DFT results

At the hybrid DFT (HSE06) level, Cr incorporated on the Mo sublattice in tetragonal MoCuAl4 (space group P4/mmm) (1 in 4) shows a N(E) within ~0.4 eV of EF of 0.377 states/eV per atom, a spin polarisation near the Fermi level of 4.68 % and a maximum atom-resolved spin moment of 3.906 μB.
At the MS-PBEl level, the (001) surface of TaPd3 (space group Pmmn) (14.5 Å film) shows a work function φ of 4.7 eV.
At the DFT (r2SCAN) level, orthorhombic Ta2NbWRu2 (space group Cmmm) shows a formation energy per atom of -0.3 eV/atom.
According to r2SCAN+D3(BJ), a neutral Te vacancy (site 2 of 3) in Hf2TiTe6 (space group P-3m1) (36-atom cell) has a N(E) within ~0.4 eV of EF of 0.381 states/eV per atom.
According to hybrid DFT (HSE06), As substituting for Te (site 3 of 7) in W3MoSeTe7 (space group P3m1) (1 in 21) has a calculated largest gap near EF of 0.218 eV and a calculated E_LUMO − E_HOMO of 0.000 eV.
According to r2SCAN+rVV10+SOC, the (10-11) surface of Ta10Ge7 (space group P-31m) (8.4 Å film) has a N(E) within ~0.2 eV of EF of 0.438 states/eV per atom.
According to PBE0-1/3, Ce substituting for La in monoclinic LaTaO4 (space group P21/c) (1 in 4) has a calculated E_LUMO − E_HOMO of 4.226 eV, a total magnetic moment per cell of 1 μB and a maximum atom-resolved spin moment of 0.932 μB.
At the DFT (r2SCAN) level, hexagonal Nb2PtAl3 (space group P6_3/mmc) shows a volume per atom of 16 Å^3/atom.